Calculated properties

Within DFT-r2SCAN, ZrHf₂GeO₈ [I4̄2m] is found to have a cv at 298 K of 0.339 kJ/(kg K).